First-principles data

orthorhombic Zn₄CdO₅ (No. 71), uniaxial strain ∥ [010]: +4.5%
functional: DFT-r2SCAN
lattice constant a: 3.022 Å
lattice constant b: 4.634 Å
lattice constant c: 15.25 Å
density: 7.058 g/cm³
mean distance to the nearest neighbour: 2.105 Å
shortest distance from Cd to its first shell of neighbours: 2.291 Å